Task: estimate the PET-OMat-S (machine-learned potential) result for Fe5Ga (space group P4/mmm) (on the lattice of Fe5Si).
Answer: bulk modulus 132 GPa

Q: What does PET-MAD-S 1.6 (machine-learned potential) give for trigonal ordered Sn<sub>0.4375</sub>Ge<sub>0.4375</sub>Si<sub>0.125</sub> (space group P3m1) (under biaxial strain of -3% in the (10-10) plane)?
A: The energy relative to the unstrained cell is 16.81 meV/atom and the mean in-plane stress, positive in tension is -3.420 GPa.

Task: estimate the AM05 result for cubic MnNi<sub>4</sub>Sc (space group F-43m).
Answer: density of states within about 0.2 eV of the Fermi level 0.891 states/eV per atom, spin polarisation near the Fermi level -45.73 % and largest spin moment on one atom 3.853 μB

Q: What does DFT (LDA) give for CrCo2PdN (space group P4/mmm) (remark: doubtful)?
A: The magnetocrystalline anisotropy (positive for an easy axis) is 0.055 meV/atom, the magnetocrystalline anisotropy per volume (positive for an easy axis) is 0.855 MJ/m³ and the orbital moment of the most magnetic element is 0.036 μB.